We ran rev-vdW-DF2 on the transition state for diffusion of N into the Mo(111) surface (the most weakly bound atom of an adsorbed layer of 5.8 N atoms/nm² (3 per cell), with the others left on the surface, between its most stable site on the surface and that up to 2.15 Å deep) and found that its lower transverse-mode frequency of nitrogen in the rigid-lattice approximation is 644 cm-1 and its larger of the two nitrogen normal-mode frequencies transverse to the reaction path with the host immobilized is 673 cm-1.
We ran rev-vdW-DF2 on interstitial nitrogen just below the Si/Ti-terminated (0001) surface of Ti5Si3 (5 N adatoms per cell (10.4 nm⁻²), the most weakly bound one moved to its preferred site between 2.15 and 4.3 Å deep while the rest remain adsorbed) (remark: metastable, as a structure with one of the layer's atoms under the surface lies lower) and found that its lowest of the three vibrational frequencies of N (host atoms fixed) is 462 cm-1, its middle of three vibrational eigenfrequencies with only the N atom free to move is 477 cm-1 and its wavenumber ν̃ of the highest of three localised nitrogen vibrations in a static lattice is 501 cm-1.